First-principles data

Within r²SCAN, the phosphorus-phosphorus pair (PIn–PIn) in indium monophosphide (defect charge of 0) is found to have an atoms-in-molecules (AIM) charge of one phosphorus atom 0.9 Å from the defect's center of -0.39 e, an atoms-in-molecules (AIM) charge of one phosphorus atom 1.8 Å from the defect's center of -0.10 e, an atoms-in-molecules (AIM) charge of one phosphorus atom 2.6 Å from the defect's center of -0.58 e, a Bader charge of one P atom 3.0 Å from the defect center (lower value of the 2 types at that distance) of -0.72 e, a P QTAIM charge (single atom, 3.0 Å from the defect centre, higher-valued of 2 site types there) of 0.09 e and an atoms-in-molecules (AIM) charge of one indium atom 3.1 Å from the defect's center of 0.81 e.